We ran DFT (r2SCAN) on KCd₄Bi₃ (R3̄m) (spin-unpolarized) and found that its formation enthalpy is -0.2 eV/atom.
Experimentally, CaTe (Fm-3m) has a formation enthalpy of -1.41 eV/atom (NaCl type, 298 K). When NaCl-type calcium telluride is calculated with HSEsol, the formation enthalpy is -1.9 eV/atom.
When (C₂H₇N)(C₂N₂S₄) (P1) is calculated with r²SCAN+D4, the formation enthalpy is 0.1 eV/atom.
When Na2CuSbS4 (I-42m) is calculated with DFT (r2SCAN), the formation enthalpy is -0.7 eV/atom.
We ran DFT (r2SCAN) on WNiSi (Cmcm) and found that its formation enthalpy is -0.4 eV/atom.
When Mn₃Fe₂RuAs₃ (Amm2) is calculated with DFT-PBE, the formation enthalpy is -0.2 eV/atom.
When Sc₃Ni₄Al₂Si₂ (Immm) is calculated with DFT-PBE, the formation enthalpy is -0.7 eV/atom.
We ran r²SCAN+rVV10 on LiPdRuF₆ (P312) and found that its formation enthalpy is -2.0 eV/atom.